Computed values

Formula  Space group  Case  Theory  Remark  Result
Sr2Pd  I4/mcm  -  DFT (LDA)  -  density of states within about 0.2 eV of the Fermi level 0.500 states/eV per atom
rock-salt yttrium monoselenide  Fm-3m  (001) face, 8.5 Å film  DFT (LDA)  doubtful  work function 2.96 eV
PdSnSe4  -  isolated sheet  DFT (r2SCAN)  -  ionization potential 5.88 eV
BaPtZnIn  R3m  (11-20) face, 4.5 Å film  HISS+SOC  -  density of states within about 0.2 eV of the Fermi level 0.649 states/eV per atom